Computed values

| Formula | System | Theory | Remark | Result |
|---|---|---|---|---|
| stack of 6 MoS<sub>2</sub> monolayers in AbA BcB CaC BcB CaC AbA order | stacking order: bottom → top, anions: uppercase | r²SCAN+rVV10 | not checked against measurements | valence band edge E<sub>v</sub> at the zone centre relative to the vacuum above the top surface -5.581 eV; wavefunction weight on layer 1 from the bottom at the valence band edge E<sub>v</sub> 1 %; wavefunction weight on layer 2 from the bottom at the valence band edge E<sub>v</sub> 11 %; wavefunction weight on layer 3 from the bottom at the valence band edge E<sub>v</sub> 26 %; wavefunction weight on layer 4 from the bottom at the valence band edge E<sub>v</sub> 29 %; wavefunction weight on layer 5 from the bottom at the valence band edge E<sub>v</sub> 24 % |
| bilayer of GaSe-type GaInSe2 (Se-Ga-In-Se from the bottom) in AbbA BccB stacking | stacking order: bottom → top, anions: uppercase | DFT (LDA) | not checked against measurements | valence-band maximum (VBM) vs. vacuum above the slab -5.933 eV; energy of the conduction band bottom with the top-side vacuum level set to zero -4.894 eV |
| a parallel bilayer of MgCl2 on HfS2 in AbC BcA stacking | sites lettered from the bottom, anions in capitals, strained to a common lattice | optB86b-vdW | not checked against measurements | valence-band maximum (VBM) vs. vacuum above the slab -6.422 eV; energy of the conduction band bottom with the top-side vacuum level set to zero -5.231 eV |
| 1L Al<sub>2</sub>SeTe<sub>2</sub> (α-In<sub>2</sub>Se<sub>3</sub> prototype, bottom→top Se-Al-Te-Al-Te) | polar start, lower cation fourfold and upper cation sixfold coordinated, relaxed | r²SCAN+rVV10 | not checked against measurements; another form is lower than the polar one | E<sub>v</sub> relative to the top-surface vacuum level (maximum at k = 0.22 × ΓM from Γ) -5.545 eV; conduction band edge at Γ with respect to the vacuum level above the slab -5.002 eV |
| AlSe/HfSe<sub>2</sub> bilayer with AlSe in the GaSe structure on top, parallel, AbC BccB stacking | stacking listed bottom to top, anions in uppercase, layers strained to a common in-plane lattice constant | optB86b-vdW | not checked against measurements | valence-band maximum (VBM) vs. vacuum above the slab -5.619 eV; energy of the conduction band bottom with the top-side vacuum level set to zero -5.100 eV |
| SnS-type PbS monolayer | relaxed from a polar start | r²SCAN+rVV10 | not checked against measurements; it has no polar well | VBM relative to the vacuum level above (at 0.80 of the way from Γ to Y) -4.608 eV; conduction band minimum relative to the vacuum above (at 0.84 of the way from Γ to X) -2.516 eV |
| a parallel bilayer of CdCl2 on ZrSe2 in AbC BcA stacking | sites lettered from the bottom, anions in capitals, strained to a common lattice | optB86b-vdW | not checked against measurements | valence-band maximum (VBM) vs. vacuum above the slab -5.716 eV; energy of the conduction band bottom with the top-side vacuum level set to zero -5.257 eV |
| α-In<sub>2</sub>Se<sub>3</sub>-structured GaInSe<sub>2</sub>Te monolayer ordered Se-Ga-Te-In-Se from its bottom face | polar form = fourfold metal below, reversed form = fourfold metal above, evaluated at the polar form's lattice | DFT (LDA) | not checked against measurements | valence-band maximum (VBM) vs. vacuum above the slab -4.717 eV; energy of the conduction band bottom with the top-side vacuum level set to zero -4.579 eV |
| double-layer MoSi<sub>2</sub>N<sub>4</sub> with no interlayer rotation and AbBcBbA BcCaCcB stacking order | +4% equibiaxial strain, bottom-up stacking notation, uppercase anions | HSE06 on r²SCAN+rVV10 geometries | not checked against measurements | valence band edge E<sub>v</sub> at the zone centre relative to the vacuum above the top surface -5.389 eV; wavefunction weight on layer 1 from the bottom at the valence band edge E<sub>v</sub> 97 %; wavefunction weight on layer 2 from the bottom at the valence band edge E<sub>v</sub> 3 %; conduction band minimum at K relative to the top vacuum level -4.090 eV; contribution of layer 1 from the bottom to the conduction band minimum 0.00 %; contribution of layer 2 from the bottom to the conduction band minimum 100 % |
| bilayer of GaSe-type GaInS2 (S-In-Ga-S from the bottom) on GaSe in AbbA CbbC stacking | stacking listed bottom to top, anions in uppercase, layers strained to a common in-plane lattice constant | optB86b-vdW | not checked against measurements | valence-band maximum (VBM) vs. vacuum above the slab -5.596 eV; energy of the conduction band bottom with the top-side vacuum level set to zero -4.500 eV |
| NbOI<sub>2</sub>-type TaOCl<sub>2</sub> monolayer | relaxed from a polar start | r²SCAN+rVV10 | not checked against measurements; it has no polar well | valence band maximum at the S point with respect to the top-surface vacuum level -5.968 eV; conduction band minimum at Y relative to the top vacuum level -4.778 eV |
| bilayer of GaSe-type Ga2SSe (Se-Ga-Ga-S from the bottom) on SnS2 in AbC BaaB stacking | stacking listed bottom to top, anions in uppercase, layers strained to a common in-plane lattice constant | r²SCAN+rVV10 | not checked against measurements | VBM relative to the vacuum level above (at 0.25 of the way from Γ to K) -6.310 eV; wavefunction weight on layer 1 from the bottom at the valence band edge E<sub>v</sub> 6 %; wavefunction weight on layer 2 from the bottom at the valence band edge E<sub>v</sub> 94 %; vacuum-aligned CBM at M (top-side vacuum reference) -5.409 eV; contribution of layer 1 from the bottom to the conduction band minimum 99 %; contribution of layer 2 from the bottom to the conduction band minimum 1 % |
| an SnS-type monolayer of PbSnSSe (Sn and S above, Pb and Se below) | relaxed from a polar start | DFT (r2SCAN) | not checked against measurements | valence-band maximum (VBM) vs. vacuum above the slab -5.088 eV; energy of the conduction band bottom with the top-side vacuum level set to zero -3.385 eV |
| GaSe monolayer supported on a polar α-In<sub>2</sub>Se<sub>3</sub>-like In<sub>2</sub>Te<sub>3</sub> monolayer | 2×2 top layer, 30° interlayer rotation, √3×√3 polar bottom layer strained to fit, its intrinsic dipole pointing to GaSe above its fourfold side | rev-vdW-DF2 with spin-orbit coupling | not checked against measurements | valence band maximum relative to the vacuum above, at Γ in the supercell's folded zone -4.722 eV; wavefunction weight on layer 1 from the bottom at the valence band edge E<sub>v</sub> 100 %; wavefunction weight on layer 2 from the bottom at the valence band edge E<sub>v</sub> 0.00 %; conduction band minimum at the supercell Γ point relative to the vacuum level above -4.358 eV; contribution of layer 1 from the bottom to the conduction band minimum 55 %; contribution of layer 2 from the bottom to the conduction band minimum 45 % |
| PtSSe (Se/Pt/S, bottom to top) atop monolayer SnS<sub>2</sub>, AbC BaC stacking | stacking listed bottom to top, anions in uppercase, layers strained to a common in-plane lattice constant | HSE06 on r²SCAN+rVV10 geometries | not checked against measurements | VBM relative to the vacuum level above (at 0.45 of the way from Γ to K) -6.969 eV; wavefunction weight on layer 1 from the bottom at the valence band edge E<sub>v</sub> 3 %; wavefunction weight on layer 2 from the bottom at the valence band edge E<sub>v</sub> 97 %; vacuum-aligned CBM at M (top-side vacuum reference) -5.824 eV; contribution of layer 1 from the bottom to the conduction band minimum 98 %; contribution of layer 2 from the bottom to the conduction band minimum 2 % |
| a bilayer of SnSSe (S-Sn-Se from the bottom) on ZrS2 in AbC AbC stacking | sites lettered from the bottom, anions in capitals, strained to a common lattice | HSE06 on r²SCAN+rVV10 geometries | not checked against measurements | valence band edge E<sub>v</sub> at the zone centre relative to the vacuum above the top surface -6.488 eV; wavefunction weight on layer 1 from the bottom at the valence band edge E<sub>v</sub> 0.00 %; wavefunction weight on layer 2 from the bottom at the valence band edge E<sub>v</sub> 100 %; vacuum-aligned CBM at M (top-side vacuum reference) -4.912 eV; contribution of layer 1 from the bottom to the conduction band minimum 45 %; contribution of layer 2 from the bottom to the conduction band minimum 55 % |